Crystal	Space group	Theory	Mean Bader charge (Mn) [e]	Mean Bader charge (Fe) [e]	Mean Bader charge (Ir) [e]
MnFe14Ir	Cmmm	r2SCAN	0.38	0.07	-1.33